Simulation summary

We ran MACE-MPA-0 (machine-learned potential) on TaNbMnB$_{4}$ (Imm2, orthorhombic) and found that its incompressibility is 268 GPa. We ran HSE06 on the (001) surface of TiNbSb (P4/nmm) (17.6 Å film) and found that its calculated energy band gap is 0.00 eV. We ran r2SCAN on the $\mathrm{V_{Sb}}^{0}$ defect in Na$_{3}$Mn$_{2}$SbO$_{6}$ (C2/m, monoclinic) (simulation box of 48 atoms) and found that its cell spin magnetic moment is 1 Bohr magnetons and its maximum site-projected spin moment is 4.379 Bohr magnetons. When the $\mathrm{V_{Hf}}^{0}$ defect (site 2 of 4) in Hf$_{4}$Ti$_{2}$CN$_{5}$ (P1, triclinic) (simulation box of 24 atoms) is calculated with r2SCAN, the average outward displacement of the defect's nearest neighbors is 0.095 Å and the maximum change in position of a host atom is 0.117 Å. When the $\mathrm{Ge_{As}}$ defect (next to 1 Ga and 3 In) in In$_{5}$GaN$_{4}$As$_{2}$ (P1, triclinic) (1 out of 4) is calculated with PBEsol, the N(E) within ~0.4 eV of E$_{F}$ is 0.090 states/eV per atom. We ran PBEsol0 on Hg$_{6}$Zn$_{3}$TeS$_{5}$Se$_{3}$ (Cm, monoclinic) (dopants far apart) (remark: doubtful: it includes the strain energy of another functional's geometry) and found that its pair interaction energy E$_{int}$ (negative values indicate attraction) is -0.165 eV. We ran HSE06 on the (010) surface of Tl5Cl3Br2 (C2/m) (6.6 Å film) and found that its calculated energy band gap is 3.64 eV. We ran PBEsol on SnGeSe4 (P-42c) and found that its incompressibility is 21 GPa.